When the boron-oxygen pair (B(C)–O(i)) in 4H-SiC (P6_3mc, hexagonal) (ground-state structure at each charge state q) is calculated with HSE06 (remark: not checked against measurements), the relaxation volume in charge state -1 with the Fermi level at the valence band maximum is 14.2 Å³, the relaxation volume (charge state -1, electron reservoir at the CBM) is 13.9 Å³, the ∂E^f/∂ε_biax, (001) plane, tensile ε > 0, q = -1, E_F = VBM is -430 meV/%, the dE_f/dε for uniaxial stress ∥ [100] (ε > 0 in tension, q = -1, E_F = E_VBM, min. over orientations) is -227 meV/% and the maximum strain derivative of the defect formation energy over orientations, uniaxial tension along [100], charge state -1, Fermi level at the VBM is -56 meV/%. We ran HSE06 on r2SCAN+rVV10 geometries on zirconium-doped rocksalt AlN, dopant site fraction 18.8%, compensating cation-vacancy site fraction 6.25% (zero pressure, one Al36Zr9N48 SQS) (remark: not checked against measurements) and found that its valence-band maximum relative to that of the wurtzite phase, aligned at the anions is -0.02 eV and its conduction-band offset relative to the wurtzite phase, aligned at the anions is -0.77 eV. When interstitial hydrogen in low-density amorphous InGaZnO4 (5.24 g/cm³) (168-atom model no. 8) is calculated with HSE06 (relaxed in HSE06) + transition-state theory with r2SCAN prefactors (remark: a learned potential made the glass; the activation energy is too high, to judge by measurements), the activation energy for defect diffusion (charge +1, 100–400 °C) is 1.53 eV and the log10 of the pre-exponential factor of the diffusion coefficient in cm²/s, q = +1, from 100 to 400 °C is -1.9. When carbon at an interstitial site in beta-Si3N4 (charge +3, spin 1/2, about Cs symmetry, nucleus: Si with 4 N at 1.70 to 1.87 Å, 2.35 Å from the atom with the most spin, mean of 2 alike) is calculated with PBEsol on HSE06 geometries (remark: the isotropic part lacks core polarization), the Si-29 contact hyperfine constant is -34.3 MHz and the ²⁹Si anisotropic hyperfine parameter b (with A∥ = a + 2b) is -0.77 MHz. We ran a collision-limit estimate on CCSD(T)//PBE0-D3(BJ) on the gas-phase reaction Zr(NH2)2(NMe2)2 → Zr(NH2)(NMe2)2 + NH2 (remark: not checked against measurements) and found that its log10 of the upper limit to the high-pressure-limit rate constant (s⁻¹) at 200 °C is -27.5, its log10 of the upper limit to the high-pressure-limit rate constant (s⁻¹) at 300 °C is -19.7 and its log10 of the upper limit to the high-pressure-limit rate constant (s⁻¹) at 400 °C is -14.2. We ran transition-state theory on optB88-vdW//r2SCAN+rVV10 on isopropoxodimethylaluminium adsorbed on a full inhibitor layer of acetic acid (bound by AcOH → C2H3O2* + ½ H2; 7.4 per nm²), less one molecule per cell, on bare W(110) surface (cell footprint 1.48 nm², gas pressure set to 10 Pa) (remark: not checked against measurements; a better pose may have been missed; the adsorbed precursor has a lower state, perhaps behind a barrier; with estimated vibrations) and found that its log10(equilibrium coverage) of the molecularly adsorbed species at 250 °C, as a fraction of sites and with reactions neglected is -8.9. When m-HfO2 (space group P21/c) with substitutional Al at 6.25% and Y at 6.25% of cation sites plus charge-compensating vacancies at 3.12% of O sites (zero pressure, one Hf28Al2Y2O62 SQS) is calculated with r2SCAN+rVV10, the effective coordination number around O is 3.3 and the mean interatomic distance from O to its bonded neighbors is 2.107 Å. We ran ωB97M-V//ωB97X-D3(BJ) on the VCl⁺ + O dissociation pathway of isolated VOCl⁺ (remark: not checked against measurements; unsure, as CCSD(T) disagrees) and found that its dissociation energy at 0 K is 4.79 eV.